Simulation summary

Calculations on a neutral iridium vacancy (site 3 of 3) in orthorhombic PtIr3Mo2W2 [Pmm2, No. 25] (32-site supercell) with HSE06 yield a density of states within about 0.4 eV of the Fermi level of 0.465 states/eV per atom.
With GGA-PBEsol, we obtain for a neutral hydrogen interstitial defect in monoclinic Ir2Fe [P2_1/m, No. 11] (24-site supercell) a density of states within about 0.4 eV of the Fermi level of 1.040 states/eV per atom, a spin polarisation near the Fermi level of 0.47 %, a net spin moment of the cell of 0.126 μB and a largest spin moment on one atom of 2.234 μB.
Calculations on V substituting for Mo (next to 2 Mo, 6 Si and 4 Ta) in TiMo2TaSi4 [Pmm2] (1 in 8) with GGA-PBEsol yield a density of states within about 0.4 eV of the Fermi level of 0.486 states/eV per atom.
With HSE03, we obtain for fcc Ir [Fm-3m] a density of states within about 0.4 eV of the Fermi level of 0.739 states/eV per atom.
With r²SCAN+rVV10, we obtain for a neutral aluminum vacancy (6-fold site) in trigonal Al5NiLa3 [P31m, No. 157] (27-site supercell) a density of states within about 0.4 eV of the Fermi level of 0.614 states/eV per atom.
Calculations on orthorhombic NiCo5Ge2Si4 [Pmm2, No. 25] with GGA-PBEsol yield a density of states within about 0.4 eV of the Fermi level of 0.607 states/eV per atom, a spin polarisation near the Fermi level of -8.94 % and a largest spin moment on one atom of 0.440 μB.
Calculations on a substitutional iron impurity at the titanium site (site 2 of 2) in triclinic Ti3Zr4N7 [P-1, No. 2] (1 out of 6) with HSE06 yield a density of states within about 0.4 eV of the Fermi level of 0.268 states/eV per atom, a spin polarisation near the Fermi level of -5.59 %, a net spin moment of the cell of 3.343 μB and a largest spin moment on one atom of 3.462 μB.
With GAM, we obtain for a neutral copper-on-gallium antisite in monoclinic GaCuMg4 [C2/c, No. 15] (24-site supercell) a density of states within about 0.4 eV of the Fermi level of 0.380 states/eV per atom.
With r²SCAN, we obtain for a neutral tin-on-zirconium antisite (13-fold site) in rhombohedral Sn2Ni3Zr2 [R3m, No. 160] (28-site supercell) a density of states within about 0.4 eV of the Fermi level of 0.456 states/eV per atom.
With r²SCAN+SOC, we obtain for cubic Ti3TaC4 [Pm-3m, No. 221] a density of states within about 0.4 eV of the Fermi level of 0.238 states/eV per atom.
With MS-PBEl, we obtain for a substitutional antimony impurity at the germanium site in rhombohedral Ga3Co4Ge [R3, No. 146] (1 out of 4) a density of states within about 0.4 eV of the Fermi level of 0.494 states/eV per atom, a spin polarisation near the Fermi level of -35.48 %, a net spin moment of the cell of 11.88 μB and a largest spin moment on one atom of 1.075 μB.
With r²SCAN, we obtain for a neutral rhodium vacancy (site 1 of 5) in tetragonal Rh14FeV [P4/mmm, No. 123] (32-site supercell) a density of states within about 0.4 eV of the Fermi level of 1.121 states/eV per atom, a spin polarisation near the Fermi level of 3.32 %, a net spin moment of the cell of 8.884 μB and a largest spin moment on one atom of 3.451 μB.
Calculations on a substitutional aluminum impurity at the niobium site in Cu3Au-type Ir3Nb (1 out of 8) with r²SCAN+D3(BJ) yield a density of states within about 0.4 eV of the Fermi level of 0.435 states/eV per atom.
Calculations on tetragonal Au7Mn [I4/mmm, No. 139] with GGA-PBEsol yield a density of states within about 0.4 eV of the Fermi level of 0.412 states/eV per atom and a largest spin moment on one atom of 4.224 μB.
With r²SCAN+D3(BJ)-ATM, we obtain for tetragonal AgRhCa2N [P4/mmm, No. 123] a density of states within about 0.4 eV of the Fermi level of 0.356 states/eV per atom.
With LDA, we obtain for cubic CuSbTe [P2_13, No. 198] a density of states within about 0.4 eV of the Fermi level of 0.500 states/eV per atom.